Formula; Case; Method; Remark; Result
CH₃CHC(a) → CH₂CHC(a) + H(a) on the Mo(110) facet; -; harmonic transition-state theory on rev-vdW-DF2; this method missed its lab check on barriers; "log10 k_f(200 °C) in s⁻¹ 10.3; log10 k_f(300 °C) in s⁻¹ 10.7; log10 k_f(400 °C) in s⁻¹ 11.0; common logarithm of the rate constant of the back reaction in s⁻¹ per site, at 300 °C and unit coverages 5.6"
reaction Ru(chd)(CO)3* → Ru(CO)3* + chd* on Ru(0001); chd: 1,3-cyclohexadiene; harmonic transition-state theory on RPBE//rev-vdW-DF2; only an estimate, as no saddle converged; "log10 k_f(200 °C) in s⁻¹ -6.7; log10 k_f(300 °C) in s⁻¹ -3.1; log10 k_f(400 °C) in s⁻¹ -0.6; common logarithm of the rate constant of the back reaction in s⁻¹ per site, at 300 °C and unit coverages -7.7; log10 of the probability of reaction per surface impingement from the gas at 300 °C -13.3"